First-principles data

HSE06 on r2SCAN+rVV10 geometries gives monoclinic (P21/c) ZrO2 (clamped to the polar phase's (111) plane at +2% biaxial strain, in its own lowest orientation) (remark: not checked against measurements) a top of the occupied states relative to that of the polar orthorhombic Pca2_1 film, anion-aligned of -0.21 eV and a conduction band edge relative to that of the polar Pca21 film, with levels aligned at the anions of -0.20 eV. HSE06 on r2SCAN+rVV10 geometries gives polar o-Hf0.5Zr0.5O2 with 6.25% of the cations replaced by Ga and 1.56% of the O sites left vacant as compensation (clamped to the polar phase's (001) plane at +1% biaxial strain, in its own lowest orientation, one quasi-random Hf15Zr15Ga2O63 cell) (remark: not checked against measurements) a top of the occupied states relative to that of the polar orthorhombic Pca2_1 film, anion-aligned of -0.01 eV and a conduction band edge relative to that of the polar Pca21 film, with levels aligned at the anions of 0.02 eV. HSE06 on r2SCAN+rVV10 geometries predicts that antipolar orthorhombic (Pbca) ZrO2 with Ca on 3.12% of the cation sites and compensating vacancies on 1.56% of the O sites (clamped to the polar phase's (001) plane at 0% biaxial strain, in its own lowest orientation, one quasi-random Zr31CaO63 cell) (remark: not checked against measurements) has a top of the occupied states relative to that of the polar orthorhombic Pca2_1 film, anion-aligned of -0.10 eV and a conduction band edge relative to that of the polar Pca21 film, with levels aligned at the anions of 0.07 eV. HSE06 on r2SCAN+rVV10 geometries predicts that the antipolar Pbca phase of HfO2 (clamped to the polar phase's (011) plane at -2% biaxial strain, in its own lowest orientation) (remark: not checked against measurements) has a top of the occupied states relative to that of the polar orthorhombic Pca2_1 film, anion-aligned of -0.15 eV and a conduction band edge relative to that of the polar Pca21 film, with levels aligned at the anions of -0.18 eV. HSE06 on r2SCAN+rVV10 geometries gives monoclinic (P21/c) HfO2 with Ca on 3.12% of the cation sites and compensating vacancies on 1.56% of the O sites (clamped to the polar phase's (001) plane at +3% biaxial strain, in its own lowest orientation, one quasi-random Hf31CaO63 cell) (remark: not checked against measurements) a top of the occupied states relative to that of the polar orthorhombic Pca2_1 film, anion-aligned of -0.01 eV and a conduction band edge relative to that of the polar Pca21 film, with levels aligned at the anions of 0.31 eV. HSE06 on r2SCAN+rVV10 geometries predicts that ZrO2, tetragonal, S.G. P42/nmc, 6.25% of cation sites occupied by Ge (clamped to the polar phase's (001) plane at 0% biaxial strain, in its own lowest orientation, one quasi-random Zr30Ge2O64 cell) (remark: not checked against measurements) has a top of the occupied states relative to that of the polar orthorhombic Pca2_1 film, anion-aligned of -0.14 eV and a conduction band edge relative to that of the polar Pca21 film, with levels aligned at the anions of 0.34 eV. HSE06 on r2SCAN+rVV10 geometries predicts that Y-doped m-Hf0.5Zr0.5O2 (P21/c), 6.25 cat% Y, with 1.56% compensating O vacancies (clamped to the polar phase's (001) plane at -1% biaxial strain, in its own lowest orientation, one quasi-random Hf15Zr15Y2O63 cell) (remark: not checked against measurements) has a top of the occupied states relative to that of the polar orthorhombic Pca2_1 film, anion-aligned of -0.08 eV and a conduction band edge relative to that of the polar Pca21 film, with levels aligned at the anions of 0.30 eV. HSE06 on r2SCAN+rVV10 geometries gives P42/nmc tetragonal HfO2, Ba on 3.12% of cation sites, compensating O vacancies on 1.56% of O sites (clamped to the polar phase's (111) plane at 0% biaxial strain, in its own lowest orientation, one quasi-random Hf31BaO63 cell) (remark: not checked against measurements; the tetragonal cell is distorted, and is tetragonal only on average) a top of the occupied states relative to that of the polar orthorhombic Pca2_1 film, anion-aligned of -0.02 eV and a conduction band edge relative to that of the polar Pca21 film, with levels aligned at the anions of 0.36 eV.